DFT results

formula, case, method, remark, stable charge state at the VBM of Si₀.₂₅Ge₀.₇₅ [e], "favored charge state under n-type-limit conditions, EF = EC of Si₀.₂₅Ge₀.₇₅ [e]"
O vacancy with added H near the interface of SiO₂ on relaxed Si₀.₂₅Ge₀.₇₅(001), 0.0 Å into the a-SiO₂ from interface 1, TASK, one site in one model; shallow levels aren't counted, 1, -1